Computed values

At the r2SCAN shifted to the HSE06 gap level, Li2NH14B3 in Pnma, no. 62 shows a long-wavelength index of refraction of 1.57, an electronic contribution to the dielectric constant of 2.46, a refractive index n (λ = 589 nm) of 1.59, a long-wavelength birefringence of 0.010, a birefringence value (Δn) at λ = 589 nm of 0.011 and an Abbe number V_d of 51. According to r2SCAN shifted to the HSE06 gap, BaSmCuS3 in Cmcm (remark: 4f levels left out) has a calculated optical absorption onset relative to E_g of 0.58 eV, a lowest photon energy with direct absorption coefficient α_dir ≥ 10 μm⁻¹ of 3.81 eV, a linear absorption coefficient (direct transitions, 589 nm) of 0.00 per μm and a theoretical maximum power conversion efficiency of a 0.5 μm thick solar cell from direct absorption of 7.3 %. At the DFT-r2SCAN level, AgRhLa in Cmcm, no. 63 shows a per-atom electron population of the occupied La(5d) states of 2.2, an E_F-referenced center of mass of the occupied La 5d partial DOS of -2.31 eV, a per-atom electron population of the occupied La(4f) states of 0.2, an E_F-referenced center of mass of the occupied La 4f partial DOS of -1.83 eV, a per-atom electron population of the occupied Rh(4d) states of 8.4 and an E_F-referenced center of mass of the occupied Rh 4d partial DOS of -2.19 eV. At the DFT-r2SCAN level, InPt12Mg3 in P4/mmm, no. 123 shows a reflectivity at 450 nm of 66 %, a reflectivity at 550 nm of 68 %, a reflectivity at 633 nm of 63 % and a reflectivity at 650 nm of 61 %. At the DFT-r2SCAN level, ScInS2 in R-3m shows a pressure coefficient of the band gap dE_g/dP of -35.8 meV/GPa, a calculated ∂E_g/∂(ln V) of 1.87 eV, a calculated direct band gap deformation potential ∂E_g,dir/∂ln V of 2.98 eV and a bulk modulus of 52.4 GPa. According to r2SCAN+rVV10, CuLi2At3 in Cc, no. 9 has a calculated minimum vertical gap between the valence and conduction bands of 2.01 eV, a calculated band gap including spin-orbit coupling of 1.56 eV and a calculated minimum vertical band gap in the presence of SOC of 1.56 eV. At the DFT-HSE06 level, PuTlRb2O6 in I4/mmm, no. 139 shows a calculated minimum vertical gap between the valence and conduction bands of 2.86 eV. According to r2SCAN+U+rVV10, K2MoBrCl6 in P1 has an effective electron mass at 3° to the [10−1] direction of 4.0 m_e, an effective electron mass at 10° to the [111] direction of 11 m_e and a m_e* at 20° from the (010) plane normal of 20 m_e. According to DFT-HSE06, PbNa6Br8 in Fm-3m, no. 225 has a calculated minimum vertical gap between the valence and conduction bands of 4.73 eV, a calculated band gap including spin-orbit coupling of 3.82 eV and a calculated minimum vertical band gap in the presence of SOC of 4.16 eV. According to r2SCAN+rVV10, BiIn2Se4I in Pnma has a formation enthalpy of -0.6 eV/atom. At the r2SCAN+rVV10 level, K3AuI in P21/m shows an average atomic basin volume of potassium from Bader analysis of 30.6 Å³, an average atomic basin volume of gold from Bader analysis of 44.4 Å³ and an average atomic basin volume of iodine from Bader analysis of 67.1 Å³. At the DFT-r2SCAN level, walstromite (Ca2BaSi3O9) shows an elastic stiffness constant C11 of 165 GPa, an elastic stiffness constant C12 of 58.4 GPa, an elastic stiffness constant C13 of 49.9 GPa, an elastic stiffness constant C22 of 132 GPa, an elastic stiffness constant C23 of 46.7 GPa and an elastic stiffness constant C33 of 177 GPa. According to DFT-r2SCAN, Cs2ReClF6 in C2/m has a site-projected magnetic moment of Re of 0.90 μB. At the DFT-r2SCAN level, the 119Sn Mössbauer spectrum of YMgNi4Sn2 in R-3m shows a Sn Mössbauer isomer shift with respect to CaSnO3 or SnO2 of 1.42 mm/s, a quadrupole splitting (QS) at the Sn site of -0.84 mm/s, an EFG V_zz (Sn) of 10.2 ×10²¹ V/m² and a Sn-site field-gradient asymmetry parameter of 0.00. At the r2SCAN+rVV10 level, C9H8INO2S in P-1 shows a ΔE(VB1–VB2) of 0.11 eV. According to DFT-r2SCAN, InBi2O4Br in P4/mmm, no. 123 has an electron DOS mass m_de of 0.28 m_e, a N_C (300 K) of 3.7e+18 cm⁻³, a spacing of the two lowest CBs of 1.53 eV, a hole eff. mass of 0.95 m_e, a DOS effective mass m*_DOS (holes) of 1.8 m_e and a valence-band effective DOS at room temperature of 5.9e+19 cm⁻³.